magnesium substituted for aluminum at the (101)[010] symmetrical tilt grain boundary in theta-CuAl2, energetically preferred site, 0.92 nm² of boundary area per solute atom / r2SCAN (remark: a lower structure of the clean boundary exists) / nearest Cu neighbour distance from the Mg solute: 2.66 Å / nearest Al neighbour distance from the Mg solute: 2.99 Å / Bader partial charge of the Mg impurity atom: 1.58 e / Voronoi volume V_V of solute Mg: 17.4 Å^3
Cu (fcc) sigma-3 (112)[1-10] symmetric tilt grain boundary containing Mg, energetically preferred site, 0.63 nm² of boundary area per solute atom / r2SCAN / nearest Cu neighbour distance from the Mg solute: 2.52 Å / Bader partial charge of the Mg impurity atom: 1.59 e / Voronoi volume V_V of solute Mg: 13.5 Å^3